Simulation summary

Formula  Space group  Method  Remark  Energy of mixing from Cu2O and Ag2O in the Pn-3m structure [meV/atom]
AgCuO  Cmme, orthorhombic  WC  doubtful: it includes the strain energy of another functional's geometry  -30.78
AgCu3O2  R-3m, rhombohedral  DFT-HSE06  doubtful: it includes the strain energy of another functional's geometry  -20.49
Ag3CuO2  R-3m, rhombohedral  DFT-HSE06  doubtful: it includes the strain energy of another functional's geometry  -17.91